First-principles data

Formula, Symmetry, Case, Method, Remark, Surface energy [J/m2]
(210)-oriented HfPd surface, Pm-3m, -, DFT-r2SCAN, -, 1.85
(110)-oriented YBi3O6 surface, Ia-3, -, DFT-r2SCAN, -, 0.39
(001)-oriented NbSe2Cl2 surface, P-1, -, r²SCAN+rVV10, -, 0.13
(210)-oriented LiScCuAl surface, F-43m, -, DFT-r2SCAN, -, 1.52
(100)-oriented ScCu4Sn surface, F-43m, -, DFT-r2SCAN, -, 1.27
(010)-oriented ordered IrAs2.875P0.125 surface, Pm, -, DFT-r2SCAN, may be polar, 1.24
CdZnGe2P4, I-4, (110) surface, r²SCAN+rVV10, -, 0.93
(111)-oriented La3GaO surface, Pm-3m, -, r²SCAN+rVV10, perhaps lowered by a distortion, 1.14
(30-31)-oriented Ti6ZnSn surface, P-6m2, -, DFT-r2SCAN, -, 1.79
(3-2-12)-oriented Lu3Pt4 surface, R-3, -, DFT-r2SCAN, -, 1.44
(112)-oriented LaAsTe surface, Pnma, -, DFT-r2SCAN, -, 0.67
(010)-oriented lithium cyanide surface, Pnma, -, DFT-r2SCAN, -, 0.17
(111)-oriented rubidium hydrogen sulfide surface, I4/m, -, r²SCAN+rVV10, -, 0.31
(311)-oriented zirconium dodecaboride surface, Fm-3m, -, r²SCAN+rVV10, perhaps lowered by a distortion, 3.08
Cu7CdIn8Te16, I-4, (101) surface, DFT-r2SCAN, -, 0.26
(011)-oriented Na2PdSe2 surface, Cmc2_1, -, r²SCAN+rVV10, may be polar, 0.57